## Pt-Ni compound PtNi3 (space group Cmmm, No. 65), strained +3% in shear between [010] and [100]
PBE results
net spin moment: 0.57 Bohr magnetons per atom
observed: unstrained Ni0.75Pt0.25 (alloy): saturation moment per atom = 0.44 μB